DFT results

r²SCAN+U+rVV10 gives CsMnRuCl6 [P312] a nearest neighbours (Ru–Cl) of 2.37 Å, a nearest neighbours (Mn–Cl) of 2.53 Å and a nearest neighbours (Cs–Cl) of 3.41 Å.
r2SCAN meta-GGA predicts that neodymium nickel boride (Nd2NiB10) [Pbam] has a shear modulus of 150 GPa, a Young's modulus of 357 GPa, a Poisson ratio of 0.19, a density of 5.73 g/cm³, a hydrostatic bulk modulus of 191 GPa and a universal anisotropy index of 0.36.
r²SCAN+rVV10 predicts that nickel gallium selenide (NiGa2Se4) [P-3m1] has a bulk over shear modulus of 1.71, a longitudinal sound speed of 3.63 km/s, a transverse sound speed of 2.08 km/s, a mean sound speed of 2.31 km/s, a Debye temperature of 244 K and a minimum lattice thermal conductivity of 0.54 W/(m K).
r2SCAN meta-GGA predicts that SrZnTeO5 [C2/c] has an electron density of states mass of 0.37 m_e, an effective density of conduction states at 300 K of 5.6e+18 per cm³, a distance to the next conduction band of 2.59 eV, a hole mass of 2.8 m_e, a hole density of states mass of 5.8 m_e and an effective density of valence states at 300 K of 3.5e+20 per cm³.